- Cu_4/H:Si(100)-(2×1), each dimer atom singly H-capped, minimum-energy piled-up or vertical arrangement: r2SCAN+rVV10 (remark: an atom lies within the surface) Bader charge transfer from the cluster to the support (positive when the cluster loses electrons) -0.31 e
- gas-phase reaction Mo(CO)5(NMe3) → Mo(CO)4(NMe3) + CO: ωB97M-V//PBE0-D3(BJ) (remark: this method missed its lab check) Gibbs energy change on reaction at 700 K and 1 bar 28 kJ mol⁻¹
- HfO2(001) (monoclinic, aminated, 3.8 bridging NH2 + 3.8 bridging OH per nm²), surface Hf atom (bonded to 5 O and N, and to O of the adsorbate; 1.2 Å below the adsorbate-free surface's top heavy atom) beside intact adsorbed iPrOH, adsorbate coverage of 0.95 per nm²: HSE06 ΔSCF on r2SCAN+rVV10 geometries (remark: its lab check passed, but had no case like this; the surface is metastable, as it has a lower form; its calibration, in a metal, may not carry over; less sure for a transition metal in a compound) Hf 4f7/2 core ionization energy (relative to the vacuum level of the surface with no adsorbate, calibrated using one experimental peak) 20.63 eV
- GaN, Sc_Ga-Zn_Ga, charge 0, spin 1/2, about Cs symmetry, nucleus: Ga with 4 N at 1.91 to 1.95 Å, 3.82 Å from the atom with the most spin, mean of 2 alike: HSE06 ⁶⁹Ga quadrupole coupling constant -6.57 MHz, EFG asymmetry (Vxx − Vyy)/Vzz 0.15, atomic spin population (Voronoi partitioning) -0.002 electrons, l = 0 projected spin population in the atom's PAW sphere -0.001 electrons, p-projected spin magnetization within the atom's PAW sphere -0.002 electrons, d-orbital spin population in the atom's PAW sphere 0.002 electrons
- gaseous TaCl5(thf), name: pentachloro(tetrahydrofuran)tantalum: G0W0@ωB97X-D3(BJ)//ωB97X-D3(BJ) (remark: not checked against measurements) binding energy of the occupied level numbered 7 from the HOMO, degenerate sets counted once 13.0 eV, binding energy of the occupied level numbered 8 from the HOMO, degenerate sets counted once 13.1 eV, binding energy of the occupied level numbered 9 from the HOMO, degenerate sets counted once 13.2 eV, binding energy of the occupied level numbered 10 from the HOMO, degenerate sets counted once 13.5 eV, binding energy of the occupied level numbered 11 from the HOMO, degenerate sets counted once 13.8 eV, binding energy of the occupied level numbered 12 from the HOMO, degenerate sets counted once 13.8 eV
- the gas-phase oxidative addition Pt(CH3)2(CO)2 + HI → PtH(CH3)2I(CO)2: transition-state theory with Eckart tunneling on ωB97M-V//ωB97X-D3(BJ) (remark: this method missed its lab check on rates; may be far slower at low pressure) log10 of the high-pressure-limit rate constant (cm³ molecule⁻¹ s⁻¹) at 100 °C -25.2, log10 of the high-pressure-limit rate constant (cm³ molecule⁻¹ s⁻¹) at 200 °C -22.7, log10 of the high-pressure-limit rate constant (cm³ molecule⁻¹ s⁻¹) at 300 °C -21.1, log10 of the high-pressure-limit rate constant (cm³ molecule⁻¹ s⁻¹) at 400 °C -19.9
- solid C8H20Sb2 (SMILES C[CH2][Sb]([CH2]C)[Sb]([CH2]C)[CH2]C), molecular crystal, space group P21/c, Z = 4 in the primitive cell: r2SCAN+rVV10//rev-vdW-DF2 (remark: the same calculation in rev-vdW-DF2 missed its lab check on differences between like compounds; the crystal's bond lengths may be wrong, to judge by measurements; the crystal's structure is less sure, from a coarse mesh) magnitude of the static lattice energy (vibrations neglected) 112.1 kJ mol⁻¹, latent heat of sublimation at 298 K 109.8 kJ mol⁻¹
- amorphous In-Zn-O with In:Zn = 1:2, O atom (bonded to 1 In and 3 Zn; 3.84 Å from the defect) at an O vacancy (charge +2; the missing O was bonded to 1 In and 3 Zn; nearest metals Zn at 2.3 Å, In at 2.4 Å, Zn at 2.8 Å, Zn at 2.9 Å and Zn at 3.0 Å): LAK on r2SCAN geometries (remark: such values missed their lab check; a learned potential made the glass; the sign means little, as η is near 1) oxygen-17 quadrupolar coupling C_Q 1.31 MHz
- 4H-SiC (P63mc), Cu_Si, 4H phase, defect on the Si h site, charge state -2, 1 unpaired spin, without free-carrier scattering, orientationally averaged: HSE06 (partly with r2SCAN force constants) + T-matrix and Boltzmann transport (remark: the same calculation in r2SCAN missed its lab check on dopants that give free carriers; the defect's scattering is probably a little low; leaves out scattering by the defect's spin or reorientation; rough, as its electronic state depends on the k-points) critical defect density nc for a 10% loss of lattice thermal conductivity (LTC) at room temperature 1.4e+18 cm^-3, critical defect density nc for a 50% loss of lattice thermal conductivity (LTC) at room temperature 3.4e+19 cm^-3
- carbon-doped oxide (SiCOH) with one CH3 for every three Si (amorphous Si30C10O55H30 model), reaction Si-O + HBr → Si-Br + H-O of one molecule with one Si-O bond, representative scissile bond of 1.62 Å, attacked Si center 4-fold coordinated by O, departing O 2-fold by Si with a bond angle of 137°: r2SCAN+rVV10 (remark: barely checked against measurements; the glass is a bond-switching model; probably about 0.2 eV too low, to judge by coupled cluster on molecules; the attacked bond doesn't fully break) saddle-point energy (isolated molecule + pristine glass taken as zero) 1.39 eV, barrier to reaction from the molecule's energetically most favourable state beside the bond 1.40 eV
- amorphous Ga-Zn-O with Ga:Zn = 1:1, O atom (of a hydroxyl; neighbours Ga at 1.86 Å (which has 4 O), Zn at 2.02 Å (4 O); H at 0.986 Å; 0.99 Å from the defect) at interstitial H (charge +1; as a hydroxyl; nearest metals Ga at 2.3 Å, Ga at 2.3 Å, Zn at 2.4 Å, Ga at 2.7 Å and Zn at 3.0 Å): r2SCAN with a full core hole (remark: such values missed their lab check; a learned potential made the glass; includes a lasting rearrangement of the glass) O K-edge XAS onset shift vs. the same atom in the defect-free structure 1.12 eV, ΔE_centroid (O K-edge XAS, relative to the same atom without the defect) 0.84 eV
- cubic Mo (Im-3m), (100) cleavage through a layer of substitutional Ag on Mo sites, Ag coverage 2.52 atoms nm⁻² or 1 per 4 primitive 1×1 cells, no net cell charge, cleavage through a 1.58 Å interlayer gap: PBEsol on rescaled r2SCAN geometries (remark: not checked against measurements; may be of another magnetic state) change in rigid work of separation per Ag atom relative to the pure crystal -2.70 eV, rigid-block cohesive strength estimated at the separation of maximum traction in r2SCAN 36.7 GPa, peak traction change Δσ_max/σ_max,0 relative to the pure crystal (estimated at the r²SCAN peak opening) -13.0 %
- an O vacancy with added 2 H near the interface of orthorhombic Hf0.5Zr0.5O2(100) on amorphous SiO2, 5.9 Å into the orthorhombic Hf0.5Zr0.5O2 from interface 1: HISS (remark: one site in one model; a broken-symmetry spin state; the same calculation in HSE06 missed its lab check) trap energy above the o-Hf0.5Zr0.5O2 valence band maximum, -1/-2 transition 6.10 eV, trap energy above the o-Hf0.5Zr0.5O2 valence band maximum, -2/-3 transition 6.15 eV
- bimolecular gas-phase exchange InH2F + BH3 → InH3 + BH2F: r2SCAN-D4//ωB97X-D3(BJ) (remark: not checked against measurements) ΔH_rxn at 298 K -69.5 kJ mol⁻¹
- WSi2(112) surface reaction HCN* → CH* + N* (tetragonal structure, Si-terminated slab, 12.1 at./nm² of preadsorbed N), 1.24 nm² surface supercell: RPBE//rev-vdW-DF2 (remark: the layer has a lower arrangement that the search missed; the barrier may be too high, as the path starts above the reactants' lowest state; the saddle has no imaginary mode on a rigid slab; the surface itself rearranges; counts from the reactant's rearranged layer; the top may be too high, as its layer is in a higher form than the reactant's; may include a further rebuilding of the surface; a lower path, on which other bonds change too, may exist; the barrier may be too low, as DFT didn't follow the whole path; any barrier to entering the layer is left out) ETS relative to the gas-phase reactant 0.74 eV
- cubic InAl3As4 (P-43m), Ta_In, ordered phase of the alloy: r²SCAN QTAIM charge of the Ta atom with the defect in the +2 charge state 1.61 e, QTAIM charge of the Ta atom with the defect in the +1 charge state 1.47 e, QTAIM charge of the Ta atom with the defect in the 0 charge state 1.28 e